tetragonal Li2PbNAs (P4/mmm, no. 123), biaxially strained by -1% in the (001) plane | DFT (PBE) | lowest optical phonon frequency at Γ (imaginary shown as negative) -38.36 1/cm